Calculated properties

Calculations on BaSrCo4P8 (space group P4/mmm) with PBEsol yield a mean density of states in a window of roughly ±0.4 eV centred on E<sub>F</sub> of 0.570 states/eV per atom and an alloy formation enthalpy from the I4/mmm parent compounds BaCo<sub>2</sub>P<sub>4</sub> and SrCo<sub>2</sub>P<sub>4</sub> of 3.968 meV/atom.